Simulation summary

Task: estimate the TM result for Ni6SiGa [P4/mmm].
Answer: energy of formation -0.45 eV/atom

Q: What does HSE06 give for K5H4Cl [No. 71]?
A: The energy of formation is -0.58 eV/atom.